Simulation summary

| formula | space group | system | functional | remark | defect formation energy [eV] |
|---|---|---|---|---|---|
| Zr5Ge3 | Fmmm | neutral point defect H_i, 32-atom cell, Ge-rich | DFT (LDA) | doubtful: it includes the strain energy of another functional's geometry | -1.54 |
| GaSi3C3N | Pm | neutral Ga vacancy, 32-atom cell, from the pure elements | hybrid DFT (HSE06) | doubtful: it includes the strain energy of another functional's geometry | 6.35 |
| Ta3Ir5 | Cmmm | neutral Ir-on-Ta antisite (next to 10 Ir and 2 Ta), 32-atom cell, Ir-rich | DFT (PBEsol) | - | -0.58 |
| LaAgCuGe2 | I-4m2 | neutral point defect Ag_Cu, 25-atom cell, from the pure elements | DFT (LDA) | doubtful: it includes the strain energy of another functional's geometry | -0.19 |
| TiCoAl | I4mm | neutral point defect Va_Al, 27-atom cell, from the pure elements | DFT (PBEsol) | - | 2.95 |
| Cr3GaHfSe8 | R3m | neutral Cr vacancy, 26-atom cell, from the pure elements | r2SCAN+rVV10 | doubtful: it includes the strain energy of another functional's geometry | 4.10 |
| O2I | P21/c | neutral O vacancy (site 1 of 4), 24-atom cell, O-rich | r2SCAN+D4 | - | 1.53 |
| Nb2CSb | R-3m | neutral point defect Va_Sb, 28-atom cell, from the pure elements | r2SCAN+SOC | - | 1.88 |
| LaSnSe | I4/mmm | neutral Se vacancy, 30-atom cell, from the pure elements | PET-MAD-S 1.6 (machine-learned potential) | - | 3.95 |
| CoPtGe2 | P21/m | neutral point defect Va_Ge (6-fold site), 32-atom cell, from the pure elements | DFT (PBEsol) | - | 3.18 |
| Ti2Rh9Cu | P4/mmm | neutral point defect Va_Ti, 48-atom cell, from the pure elements | r2SCAN+rVV10 | doubtful: it includes the strain energy of another functional's geometry | 5.03 |
| TiSn3S8 | P3m1 | neutral point defect S_Sn (site 3 of 3), 48-atom cell, from the pure elements | HSE06+D3(BJ) | doubtful: it includes the strain energy of another functional's geometry | 3.64 |
| GaAl5As3Sb3 | Pm | neutral point defect Va_Sb (site 3 of 3), 24-atom cell, from the pure elements | hybrid DFT (HSE06) | doubtful: it includes the strain energy of another functional's geometry | 3.74 |
| Cd3AsCl2Br | Pm | neutral point defect Va_Cl (2-fold site), 28-atom cell, from the pure elements | DFT (LDA) | doubtful: it includes the strain energy of another functional's geometry | 3.41 |
| In3AlN2P2 | Amm2 | neutral point defect Va_P, 32-atom cell, from the pure elements | SevenNet-l3i5 (machine-learned potential) | - | 0.96 |
| Sn3GeSi2 | Cm | neutral point defect Ge_Sn (next to 1 Ge and 3 Sn), 36-atom cell, from the pure elements | PET-OMAD-S (machine-learned potential) | - | 0.00 |
| Ga5AlN6 | Pmm2 | neutral point defect O_i, 48-atom cell, from the pure elements | MACE-MPA-0 (machine-learned potential) | doubtful | 1.31 |
| SrMg8Zn4 | C2/m | neutral Mg interstitial, 26-atom cell, from the pure elements | hybrid DFT (HSE06) | doubtful: it includes the strain energy of another functional's geometry | 1.63 |
| TlCuTiTe3 | P-1 | neutral Te-on-Ti antisite, 36-atom cell, from the pure elements | hybrid DFT (HSE06) | doubtful: it includes the strain energy of another functional's geometry | 3.14 |
| Pb7SnSe8 | P-1 | neutral point defect Va_Se (site 2 of 4), 32-atom cell, from the pure elements | DFT (r2SCAN) | doubtful | 2.40 |
| Cd2Zn3S5 | Cm | neutral point defect Va_S (site 2 of 5), 30-atom cell, from the pure elements | hybrid DFT (HSE06) | doubtful: it includes the strain energy of another functional's geometry | 3.51 |
| NiSiP2 | P-4m2 | neutral point defect Va_P, 32-atom cell, from the pure elements | hybrid DFT (HSE06) | doubtful: it includes the strain energy of another functional's geometry | 2.78 |
| RbPbSbCl6 | P312 | neutral H interstitial, 27-atom cell, from the pure elements | DFT (PBEsol) | - | 1.31 |
| In6P3As2Sb | P1 | neutral point defect Va_In (site 6 of 6), 36-atom cell, from the pure elements | DFT (r2SCAN) | - | 3.04 |